Calculated properties

CoMn$_2$S$_2$O$_4$ (Cm)
functional: r2SCAN+rVV10
mass per unit volume: 4.238 g/cm3
average nearest-neighbor distance ⟨d$_{NN}$⟩: 1.974 Å
a: 15.36 Å
b lattice parameter: 2.889 Å
unit-cell parameter c: 5.247 Å
β (conventional cell): 90.90 degrees

Na3LiS4 (C222)
functional: PBEsol
mass per unit volume: 1.625 g/cm3
average nearest-neighbor distance ⟨d$_{NN}$⟩: 2.414 Å
a: 6.983 Å
b lattice parameter: 8.294 Å
unit-cell parameter c: 7.202 Å
mean interatomic distance between lithium and its 4 nearest neighbouring atoms: 2.520 Å

NbTa$_3$TiC$_4$ (Cm)
functional: r2SCAN
mass per unit volume: 11.13 g/cm3
average nearest-neighbor distance ⟨d$_{NN}$⟩: 2.097 Å
a: 9.892 Å
b lattice parameter: 4.461 Å
unit-cell parameter c: 6.987 Å
β (conventional cell): 134.9 degrees

PtPdCo$_6$Ti$_8$ (P2/m)
functional: PBEsol
remark: doubtful
mass per unit volume: 8.041 g/cm3
average nearest-neighbor distance ⟨d$_{NN}$⟩: 2.505 Å
a: 7.291 Å
b lattice parameter: 4.251 Å
unit-cell parameter c: 7.312 Å
β (conventional cell): 108.9 degrees

LuYCl$_3$F$_3$ (Fmm2)
functional: r2SCAN
mass per unit volume: 3.339 g/cm3
average nearest-neighbor distance ⟨d$_{NN}$⟩: 2.306 Å
a: 8.518 Å
b lattice parameter: 10.46 Å
unit-cell parameter c: 9.541 Å
mean interatomic distance between fluorine and its 2 nearest neighbouring atoms: 2.150 Å

Rh4CuNi3Al4 (Amm2)
functional: r2SCAN
mass per unit volume: 6.945 g/cm3
average nearest-neighbor distance ⟨d$_{NN}$⟩: 2.439 Å
a: 5.379 Å
b lattice parameter: 8.693 Å
unit-cell parameter c: 7.763 Å
mean interatomic distance between copper and its 10 nearest neighbouring atoms: 2.758 Å

CdZn$_2$Pd$_3$Y$_3$ (Amm2)
functional: r2SCAN
mass per unit volume: 7.558 g/cm3
average nearest-neighbor distance ⟨d$_{NN}$⟩: 2.758 Å
a: 3.884 Å
b lattice parameter: 12.67 Å
unit-cell parameter c: 7.403 Å
mean interatomic distance between zinc and its 4 nearest neighbouring atoms: 2.710 Å

Ta2Ni3PdAu2 (C222)
functional: r2SCAN
mass per unit volume: 15.06 g/cm3
average nearest-neighbor distance ⟨d$_{NN}$⟩: 2.688 Å
a: 5.535 Å
b lattice parameter: 7.443 Å
unit-cell parameter c: 5.559 Å
mean interatomic distance between palladium and its 12 nearest neighbouring atoms: 2.739 Å

PtIr$_3$Hf$_{12}$ (Fm$\bar{3}$)
functional: r2SCAN
mass per unit volume: 15.83 g/cm3
average nearest-neighbor distance ⟨d$_{NN}$⟩: 2.752 Å
a: 10.69 Å
mean interatomic distance between platinum and its 12 nearest neighbouring atoms: 3.005 Å
mean interatomic distance between iridium and its 12 nearest neighbouring atoms: 2.983 Å

W$_2$Cr$_5$V (C2)
functional: r2SCAN
mass per unit volume: 11.05 g/cm3
average nearest-neighbor distance ⟨d$_{NN}$⟩: 2.517 Å
a: 5.104 Å
b lattice parameter: 8.293 Å
unit-cell parameter c: 5.113 Å
β (conventional cell): 109.5 degrees

AgCuPd$_3$Sb (Pm)
functional: PBEsol
mass per unit volume: 11.04 g/cm3
average nearest-neighbor distance ⟨d$_{NN}$⟩: 2.707 Å
mean interatomic distance between silver and its 12 nearest neighbouring atoms: 2.800 Å
mean interatomic distance between copper and its 12 nearest neighbouring atoms: 2.769 Å

Au2C3SeS2 (P-1)
functional: PBEsol
mass per unit volume: 6.684 g/cm3
average nearest-neighbor distance ⟨d$_{NN}$⟩: 1.802 Å
a: 4.374 Å
b lattice parameter: 8.404 Å
unit-cell parameter c: 8.936 Å
mean nearest-neighbor distance d$_{NN}$(S): 1.765 Å

Hf2Nb4C3 (C2/m)
functional: PBEsol
mass per unit volume: 9.782 g/cm3
average nearest-neighbor distance ⟨d$_{NN}$⟩: 2.178 Å
a: 5.377 Å
b lattice parameter: 9.598 Å
unit-cell parameter c: 5.067 Å
β (conventional cell): 96.90 degrees

LaCd$_2$Mg$_2$Sr$_3$ (I4mm)
functional: r2SCAN
mass per unit volume: 4.167 g/cm3
average nearest-neighbor distance ⟨d$_{NN}$⟩: 3.482 Å
a: 5.754 Å
unit-cell parameter c: 32.51 Å
mean interatomic distance between magnesium and its 8 nearest neighbouring atoms: 3.523 Å
mean interatomic distance between cadmium and its 8 nearest neighbouring atoms: 3.524 Å

AgCuLi$_{10}$O$_8$ (C2/m)
functional: HSE06
mass per unit volume: 3.144 g/cm3
average nearest-neighbor distance ⟨d$_{NN}$⟩: 1.913 Å
a: 9.316 Å
b lattice parameter: 9.340 Å
unit-cell parameter c: 4.636 Å
β (conventional cell): 105.1 degrees

CdZnBa$_4$As$_2$Sb$_2$ (Cm)
functional: PBEsol
mass per unit volume: 5.620 g/cm3
average nearest-neighbor distance ⟨d$_{NN}$⟩: 2.938 Å
a: 17.17 Å
b lattice parameter: 4.633 Å
unit-cell parameter c: 8.326 Å
β (conventional cell): 91.86 degrees

Ga$_2$BaO$_4$ (P6$_3$22)
functional: HSE06
mass per unit volume: 5.049 g/cm3
average nearest-neighbor distance ⟨d$_{NN}$⟩: 1.979 Å
a: 5.328 Å
unit-cell parameter c: 9.119 Å
mean interatomic distance between gallium and its 4 nearest neighbouring atoms: 1.831 Å

Y6Co3Pd2AuC3 (C2/m)
functional: r2SCAN
mass per unit volume: 7.205 g/cm3
average nearest-neighbor distance ⟨d$_{NN}$⟩: 2.322 Å
a: 10.06 Å
b lattice parameter: 7.029 Å
unit-cell parameter c: 7.901 Å
β (conventional cell): 107.6 degrees

LaCu$_4$Sb$_3$O$_4$S$_2$Se$_2$ (I4mm)
functional: HSE06
mass per unit volume: 6.705 g/cm3
average nearest-neighbor distance ⟨d$_{NN}$⟩: 2.316 Å
a: 5.419 Å
unit-cell parameter c: 17.62 Å
mean interatomic distance between antimony and its 4 nearest neighbouring atoms: 2.211 Å
mean interatomic distance between lanthanum and its 4 nearest neighbouring atoms: 2.494 Å

AuAg4Sn (Pm)
functional: PBEsol
mass per unit volume: 11.61 g/cm3
average nearest-neighbor distance ⟨d$_{NN}$⟩: 2.851 Å
mean interatomic distance between silver and its 12 nearest neighbouring atoms: 2.936 Å

IrNiBaAs$_2$ (F222)
functional: r2SCAN
mass per unit volume: 8.504 g/cm3
average nearest-neighbor distance ⟨d$_{NN}$⟩: 2.598 Å
mean interatomic distance between nickel and its 4 nearest neighbouring atoms: 2.411 Å

BiTa$_3$Cs$_4$O$_{12}$ (Im$\bar{3}$m)
functional: r2SCAN
mass per unit volume: 8.490 g/cm3
average nearest-neighbor distance ⟨d$_{NN}$⟩: 2.218 Å
a: 8.326 Å
mean interatomic distance between cesium and its 12 nearest neighbouring atoms: 2.944 Å

InLaCa$_2$Se$_2$S$_2$ (P2/m)
functional: r2SCAN
mass per unit volume: 4.255 g/cm3
average nearest-neighbor distance ⟨d$_{NN}$⟩: 2.941 Å
a: 7.273 Å
b lattice parameter: 4.234 Å
unit-cell parameter c: 7.440 Å
β (conventional cell): 108.7 degrees

Ni$_4$Mo$_5$TaRu$_6$ (Fmm2)
functional: r2SCAN
mass per unit volume: 11.36 g/cm3
average nearest-neighbor distance ⟨d$_{NN}$⟩: 2.596 Å
a: 7.548 Å
b lattice parameter: 7.603 Å
unit-cell parameter c: 15.30 Å
mean interatomic distance between molybdenum and its 12 nearest neighbouring atoms: 2.720 Å

CuAgHfP2 (Cm)
functional: r2SCAN
mass per unit volume: 7.953 g/cm3
average nearest-neighbor distance ⟨d$_{NN}$⟩: 2.442 Å
mean interatomic distance between copper and its 4 nearest neighbouring atoms: 2.446 Å
mean interatomic distance between silver and its 4 nearest neighbouring atoms: 2.547 Å

Al$_2$ScTe$_4$ (Imma)
functional: r2SCAN
mass per unit volume: 4.920 g/cm3
average nearest-neighbor distance ⟨d$_{NN}$⟩: 2.731 Å
a: 8.292 Å
b lattice parameter: 8.307 Å
unit-cell parameter c: 11.94 Å
mean interatomic distance between aluminum and its 4 nearest neighbouring atoms: 2.764 Å

MgCdTeSe (Cc)
functional: HSE06
mass per unit volume: 4.614 g/cm3
average nearest-neighbor distance ⟨d$_{NN}$⟩: 2.660 Å
a: 8.876 Å
b lattice parameter: 8.874 Å
unit-cell parameter c: 7.675 Å
β (conventional cell): 125.2 degrees

Ga$_2$AlInAs$_2$P$_2$ (Pm)
functional: HSE06
mass per unit volume: 4.486 g/cm3
average nearest-neighbor distance ⟨d$_{NN}$⟩: 2.420 Å
a: 5.678 Å
b lattice parameter: 3.999 Å
unit-cell parameter c: 8.039 Å
β (conventional cell): 90.03 degrees

AuPdTi$_2$Zr$_2$ (I$\bar{4}$m2)
functional: r2SCAN
mass per unit volume: 8.638 g/cm3
average nearest-neighbor distance ⟨d$_{NN}$⟩: 2.857 Å
a: 4.517 Å
unit-cell parameter c: 21.91 Å
mean interatomic distance between zirconium and its 13 nearest neighbouring atoms: 3.054 Å
mean interatomic distance between titanium and its 13 nearest neighbouring atoms: 3.049 Å

Bi$_3$Ga$_2$AlCs$_3$H$_3$ (R3)
functional: r2SCAN
mass per unit volume: 5.472 g/cm3
average nearest-neighbor distance ⟨d$_{NN}$⟩: 2.229 Å
a: 7.909 Å
unit-cell parameter c: 20.08 Å
mean nearest-neighbor distance d$_{NN}$(Al): 1.645 Å

NbSn2Te4Se2 (C2/m)
functional: r2SCAN+D3(BJ)
mass per unit volume: 6.286 g/cm3
average nearest-neighbor distance ⟨d$_{NN}$⟩: 2.747 Å
a: 14.36 Å
b lattice parameter: 3.881 Å
unit-cell parameter c: 9.771 Å
β (conventional cell): 104.3 degrees

Mn2FePtNi4 (Cmmm)
functional: r2SCAN
mass per unit volume: 10.11 g/cm3
average nearest-neighbor distance ⟨d$_{NN}$⟩: 2.535 Å
a: 5.340 Å
b lattice parameter: 10.63 Å
unit-cell parameter c: 3.446 Å
mean interatomic distance between manganese and its 12 nearest neighbouring atoms: 2.595 Å